orthorhombic YAg₃Al₂ (Cmcm) | DFT-r2SCAN | 4d-projected electron count per Y site in the occupied bands: 2.0 | barycentre of the filled part of the Y 4d band referenced to the Fermi energy: -2.04 eV | 4d-projected electron count per Ag site in the occupied bands: 9.7 | barycentre of the filled part of the Ag 4d band referenced to the Fermi energy: -5.53 eV | 3p-projected electron count per Al site in the occupied bands: 2.7 | barycentre of the filled part of the Al 3p band referenced to the Fermi energy: -3.21 eV
monoclinic Ba₃SiO₃(PO₄)(OH) (C2) | DFT-r2SCAN | 5p-projected electron count per Ba site in the occupied bands: 5.9 | mean energy of the filled barium 5p states measured from the valence band edge: -10.32 eV | 1s-projected electron count per H site in the occupied bands: 0.4 | mean energy of the filled hydrogen 1s states measured from the valence band edge: -6.60 eV | 3p-projected electron count per Si site in the occupied bands: 0.9 | mean energy of the filled silicon 3p states measured from the valence band edge: -3.29 eV
ScPdSn2 (I4/mmm) | DFT-r2SCAN | 3d-projected electron count per Sc site in the occupied bands: 1.9 | barycentre of the filled part of the Sc 3d band referenced to the Fermi energy: -2.21 eV | 4d-projected electron count per Pd site in the occupied bands: 9.4 | barycentre of the filled part of the Pd 4d band referenced to the Fermi energy: -3.42 eV | 5s-projected electron count per Sn site in the occupied bands: 1.5 | barycentre of the filled part of the Sn 5s band referenced to the Fermi energy: -7.47 eV
tetragonal Al₂GeSe (I4̄2d) | DFT-r2SCAN | 3p-projected electron count per Al site in the occupied bands: 1.7 | 4s-projected electron count per Ge site in the occupied bands: 1.2 | mean energy of the filled germanium 4s states measured from the valence band edge: -8.21 eV | 4p-projected electron count per Ge site in the occupied bands: 3.3 | mean energy of the filled germanium 4p states measured from the valence band edge: -1.75 eV | 4p-projected electron count per Se site in the occupied bands: 4.5
tetragonal ScZr₁₂In₃ (P4/mmm) | DFT-r2SCAN | 3d-projected electron count per Sc site in the occupied bands: 1.7 | barycentre of the filled part of the Sc 3d band referenced to the Fermi energy: -1.17 eV | 4d-projected electron count per Zr site in the occupied bands: 3.1 | barycentre of the filled part of the Zr 4d band referenced to the Fermi energy: -1.37 eV | 5s-projected electron count per In site in the occupied bands: 1.1 | barycentre of the filled part of the In 5s band referenced to the Fermi energy: -6.29 eV
monoclinic Ag₄CuTe₃Se₈ (C2/m) | DFT-r2SCAN | 5p-projected electron count per Te site in the occupied bands: 3.5 | barycentre of the filled part of the Te 5p band referenced to the Fermi energy: -4.08 eV | 4p-projected electron count per Se site in the occupied bands: 4.5 | barycentre of the filled part of the Se 4p band referenced to the Fermi energy: -3.43 eV
PrAl3(BO3)4 (C2/c) | DFT-r2SCAN | 2p-projected electron count per O site in the occupied bands: 5.0 | mean energy of the filled oxygen 2p states measured from the valence band edge: -3.04 eV
monoclinic Pd₂PtSb₄ (C2/m) | DFT-r2SCAN | 5p-projected electron count per Sb site in the occupied bands: 3.2 | barycentre of the filled part of the Sb 5p band referenced to the Fermi energy: -3.55 eV
monoclinic C₄O₂SCl₄ (C2/c) | r²SCAN+rVV10 | 2p-projected electron count per C site in the occupied bands: 2.4 | mean energy of the filled carbon 2p states measured from the valence band edge: -5.44 eV | 2p-projected electron count per O site in the occupied bands: 4.7 | mean energy of the filled oxygen 2p states measured from the valence band edge: -4.01 eV | 3p-projected electron count per S site in the occupied bands: 1.6 | mean energy of the filled sulfur 3p states measured from the valence band edge: -7.62 eV
tetragonal YAcO₂Se (P4mm) | DFT-r2SCAN | 4d-projected electron count per Y site in the occupied bands: 1.3 | mean energy of the filled yttrium 4d states measured from the valence band edge: -2.65 eV | 6d-projected electron count per Ac site in the occupied bands: 1.3 | mean energy of the filled actinium 6d states measured from the valence band edge: -2.53 eV | 5f-projected electron count per Ac site in the occupied bands: 0.4 | mean energy of the filled actinium 5f states measured from the valence band edge: -2.01 eV
Y4PtPSe2 (P2/m) | DFT-r2SCAN | 4p-projected electron count per Se site in the occupied bands: 4.7 | barycentre of the filled part of the Se 4p band referenced to the Fermi energy: -4.43 eV
orthorhombic Zr₂Ir₃Ga₉ (Cmcm) | DFT-r2SCAN | 4d-projected electron count per Zr site in the occupied bands: 3.1 | barycentre of the filled part of the Zr 4d band referenced to the Fermi energy: -2.92 eV | 5d-projected electron count per Ir site in the occupied bands: 8.1 | barycentre of the filled part of the Ir 5d band referenced to the Fermi energy: -3.80 eV | 4s-projected electron count per Ga site in the occupied bands: 1.0 | barycentre of the filled part of the Ga 4s band referenced to the Fermi energy: -7.73 eV
tetragonal Ba₂SrMoO₆ (I4/m) | DFT-r2SCAN | 5p-projected electron count per Ba site in the occupied bands: 5.9 | mean energy of the filled barium 5p states measured from the valence band edge: -10.76 eV | 4d-projected electron count per Mo site in the occupied bands: 3.3 | mean energy of the filled molybdenum 4d states measured from the valence band edge: -3.71 eV | 2p-projected electron count per O site in the occupied bands: 5.1 | mean energy of the filled oxygen 2p states measured from the valence band edge: -1.59 eV
monoclinic Li₂TcGaH₆ (Cm) | DFT-r2SCAN | 4d-projected electron count per Tc site in the occupied bands: 6.4 | mean energy of the filled technetium 4d states measured from the valence band edge: -2.27 eV | 4s-projected electron count per Ga site in the occupied bands: 1.3 | mean energy of the filled gallium 4s states measured from the valence band edge: -5.07 eV | 4p-projected electron count per Ga site in the occupied bands: 1.7 | mean energy of the filled gallium 4p states measured from the valence band edge: -2.54 eV
tetragonal Sc₄HfAl₅ (P4/mmm) | DFT-r2SCAN | 3d-projected electron count per Sc site in the occupied bands: 1.9 | barycentre of the filled part of the Sc 3d band referenced to the Fermi energy: -1.63 eV | 5d-projected electron count per Hf site in the occupied bands: 3.2 | barycentre of the filled part of the Hf 5d band referenced to the Fermi energy: -2.06 eV | 3p-projected electron count per Al site in the occupied bands: 2.4 | barycentre of the filled part of the Al 3p band referenced to the Fermi energy: -2.61 eV
orthorhombic CrAu₁₄In (Amm2) | DFT-r2SCAN | 3d-projected electron count per Cr site in the occupied bands: 5.0 | barycentre of the filled part of the Cr 3d band referenced to the Fermi energy: -1.72 eV | 5d-projected electron count per Au site in the occupied bands: 9.7 | barycentre of the filled part of the Au 5d band referenced to the Fermi energy: -4.42 eV | 5s-projected electron count per In site in the occupied bands: 1.3 | barycentre of the filled part of the In 5s band referenced to the Fermi energy: -6.33 eV